{"compound": "Li2 N2 Sn1", "space_group": "P-3m1, trigonal", "system": "neutral vacancy on the Sn sublattice (V_{Sn}), 45-atom simulation cell, with respect to the elemental phases", "method": "DFT (PBEsol)", "ΔEf [eV]": 6.96}
{"compound": "ZrOSe", "space_group": "P4/nmm", "system": "neutral Zr vacancy, 24-atom cell, from the pure elements", "method": "DFT (PBEsol)", "ΔEf [eV]": 8.13}
{"compound": "Ag9 Au1 In2", "space_group": "P4/mmm, tetragonal", "system": "neutral vacancy on the Ag sublattice (V_{Ag}) (site 1 of 4), 24-atom simulation cell, with respect to the elemental phases", "method": "DFT (PBEsol)", "remark": "doubtful", "ΔEf [eV]": 0.81}
{"compound": "Al1 As2 Ga2 Sb1", "space_group": "Imm2, orthorhombic", "system": "neutral vacancy on the Sb sublattice (V_{Sb}), 30-atom simulation cell, with respect to the elemental phases", "method": "r²SCAN+D4", "remark": "doubtful: it includes the strain energy of another functional's geometry", "ΔEf [eV]": 2.84}
{"compound": "Ba1 O9 Sr2 Ti3", "space_group": "P-3m1, trigonal", "system": "neutral vacancy on the Sr sublattice (V_{Sr}), 30-atom simulation cell, with respect to the elemental phases", "method": "MS2", "remark": "doubtful: it includes the strain energy of another functional's geometry", "ΔEf [eV]": 9.30}
{"compound": "ordered Mg0.5Zn0.5S0.5Se0.5", "space_group": "P3m1, trigonal", "system": "neutral vacancy on the Se sublattice (V_{Se}) (next to 1 Mg and 3 Zn), 48-atom simulation cell, with respect to the elemental phases", "method": "PET-MAD-S 1.6 (machine-learned potential)", "ΔEf [eV]": 4.24}
{"compound": "ordered LiTa0.5Nb0.5O3", "space_group": "R3, rhombohedral", "system": "neutral vacancy on the Ta sublattice (V_{Ta}), 40-atom simulation cell, with respect to the elemental phases", "method": "DFT (PBEsol)", "remark": "doubtful: it includes the strain energy of another functional's geometry", "ΔEf [eV]": 17.90}
{"compound": "InGa5N6", "space_group": "Cm", "system": "neutral N vacancy (site 1 of 6), 36-atom cell, from the pure elements", "method": "PET-OMat-S (machine-learned potential)", "ΔEf [eV]": 1.40}